DFT results

BS2ClF6 (P1) by rev-vdW-DF2 => net magnetization 0.0 μB per atom
Co9H (I4/mmm) by DFT (r2SCAN) => net magnetization 1.6 μB per atom